## CuCdAlTe3 (space group Cm), vanadium atom occupying a Cu lattice site
r2SCAN+rVV10 with HSE06 band edges results
transition level above valence band (+1/0): 1.16 eV
transition level below conduction band (+1/0): 0.35 eV

## CaV2O6 (space group C2/m), Cl_O, 4i site at (0.09, 0, 0.73)
HSE results
transition level above valence band (+1/0): 2.20 eV
transition level below conduction band (+1/0): 2.30 eV

## La2Si2O7 (space group P1), O_i
DD-RSH-CAM results
transition level above valence band (-1/-2): 4.32 eV
transition level below conduction band (-1/-2): 3.54 eV

## BaCa2Si3O9 (space group P-1), O vacancy, site 2i at 0.23 0.6 0.88
HSE results
transition level above valence band (+2/0): 2.66 eV
transition level below conduction band (+2/0): 3.86 eV
transition level above valence band (0/-1): 6.31 eV
transition level below conduction band (0/-1): 0.20 eV

## 3C-SiC (space group F-43m), Cl on C's site
HSE results
transition level above valence band (+3/+2): 1.42 eV
transition level below conduction band (+3/+2): 0.81 eV
transition level above valence band (+2/+1): 1.75 eV
transition level below conduction band (+2/+1): 0.48 eV

## ZnBr2 (space group I4_1/acd), Mn_Zn
DD-RSH-CAM results
transition level above valence band (+1/0): 0.03 eV
transition level below conduction band (+1/0): 6.12 eV
transition level above valence band (0/-2): 5.70 eV
transition level below conduction band (0/-2): 0.45 eV

## YAlO3 (space group Pnma), Mg_Y
r2SCAN with HSE06 band edges results
transition level above valence band (0/-1): 1.12 eV
transition level below conduction band (0/-1): 6.24 eV

## InP, nearest-neighbor V_In–Mg_In pair
HSE results
remark: Mg_In–v_In(0) can rearrange into a lower defect; the host may rearrange around Mg_In–v_In(0); Mg_In–v_In can rearrange into a lower defect
transition level above valence band (0/-3): 1.17 eV
transition level below conduction band (0/-3): 0.18 eV

## rock-salt BaSe, O_Se
DD-RSH-CAM results
remark: further charges may be stable
transition level above valence band (+2/0): 0.90 eV
transition level below conduction band (+2/0): 2.53 eV

## AgZnVO4 (space group I-4), Sr_Ag
r2SCAN with HSE06 band edges results
remark: further charges may be stable
transition level above valence band (+1/0): 2.92 eV
transition level below conduction band (+1/0): 0.85 eV

## ordered In0.5Ga0.5N (space group I-42d), N_In
HSE results
transition level above valence band (+2/+1): 0.54 eV
transition level below conduction band (+2/+1): 0.95 eV

## K2Ag4S3 (space group C2/m), V_K, 4i site at (0.17, 0, 0.34)
r2SCAN with HSE06 band edges results
transition level above valence band (0/-1): 0.03 eV
transition level below conduction band (0/-1): 0.85 eV